DFT results

Ni₂PrPt₃ (space group P6/mmm, #191)
functional: r2SCAN
remark: 4f moments left out
net magnetic moment μ: 0.00 Bohr magnetons per atom

Bi₂In₈Pt (space group P4/mmm, #123)
functional: r2SCAN
net magnetic moment μ: 0.00 Bohr magnetons per atom

Y5Ir3 (space group P63/mcm)
functional: r2SCAN
net magnetic moment μ: 0.00 Bohr magnetons per atom

SnZr₂ (space group P4/nmm, #129)
functional: PBE
net magnetic moment μ: 0.00 Bohr magnetons per atom

LuCuSeS (space group P21/m)
functional: r2SCAN+D4
net magnetic moment μ: 0.00 Bohr magnetons per atom

AlCuRb₂Sb₂ (space group Pmmn, #59)
functional: r2SCAN+rVV10
net magnetic moment μ: 0.00 Bohr magnetons per atom

Ac₃AgGeO₇ (space group P6₃, #173)
functional: r2SCAN
net magnetic moment μ: 0.00 Bohr magnetons per atom

Sb₂Sn₃Te₃ (space group P4/mmm, #123)
functional: r2SCAN
net magnetic moment μ: 0.00 Bohr magnetons per atom